{"compound": "In₂LaGe", "space_group": "#123", "method": "DFT (r2SCAN)", "average Bader charge of La [e]": 1.30, "average Bader charge of In [e]": -0.23, "average Bader charge of Ge [e]": -0.85}
{"compound": "Mo₂Ta₃Ti", "space_group": "#123", "method": "DFT (r2SCAN)", "Ti 3d orbital occupancy per atom": 2.8, "Ti 3d-band center vs. EF (occupied states) [eV]": -1.14, "Ta 5d orbital occupancy per atom": 4.0, "Ta 5d-band center vs. EF (occupied states) [eV]": -1.91, "Mo 4d orbital occupancy per atom": 5.4, "Mo 4d-band center vs. EF (occupied states) [eV]": -2.03}